According to LAK ΔSCF on r2SCAN geometries, a Ga atom (neighbours O at 1.80, 1.81 and 1.88 Å; H at 1.61 Å; nearest metal Ga at 3.01 Å; 1.61 Å from the defect) at an O vacancy holding one H (charge +1; as H on metal; the missing O was bonded to 2 In and 1 Ga; nearest metals Ga at 1.8 Å, In at 2.0 Å, In at 2.4 Å, Zn at 3.2 Å and Zn at 3.3 Å) in amorphous InGaZnO4 quenched at 3 K/ps (remark: not checked against measurements; a learned potential made the glass; without the cell's charged background, about 0.2 eV higher per unit of positive charge) has a Ga 2p BE shift vs. mean Ga BE of the defect-free film of 0.47 eV.
At the DFT-HSE06 level, C on O's site in α-quartz SiO2 in P3221 (net spin 1 μB at charge +1 and 2 μB at charge 0, in a metastable form at charge +1) (remark: one charge is never the lowest (negative U)) shows a (+/0) donor level above the valence band of 1.41 eV and a donor ionization energy (+/0) of 6.41 eV.